Q: What does rev-vdW-DF2 give for WV₃Se₈ (space group Cm)?
A: The average nearest-neighbor distance around V (CN = 6) is 2.490 angstrom.

Task: estimate the DFT (PBEsol) result for a neutral Zn vacancy in Ti3Zn2N (space group P4132) (24-atom cell).
Answer: DOS within ~0.4 eV of EF 0.943 states/eV per atom

Task: estimate the DFT (PBEsol) result for the (010) surface of CdZnSeTe (space group Cc) (8.6 Å film).
Answer: ionization energy 5.45 eV

Task: estimate the DFT (PBEsol) result for PdGe₃P₂ (space group P1).
Answer: DOS within ~0.4 eV of EF 0.171 states/eV per atom

Task: estimate the DFT (PBEsol) result for Al substituting for Sn (12-fold site) in Y2Sn3Sb (space group I41/amd) (1 in 12).
Answer: ΔE_sub 0.67 eV

Task: estimate the r2SCAN meta-GGA result for BaFe₂F₈ (space group C2).
Answer: highest spin moment of any atom 4.105 Bohr magnetons

Q: What does HSE06 hybrid DFT give for a neutral vacant Rh site (Va_{Rh}) in YScRhPt (space group P4mm) (vs. pure elements, 32 atoms/cell) (remark: doubtful: it includes the strain energy of another functional's geometry)?
A: The E_form is 2.09 eV.

Q: What does r2SCAN meta-GGA give for CrB₄(001) (space group Pnnm) (8.5 Å slab)?
A: The specific surface energy is 3.22 J m⁻².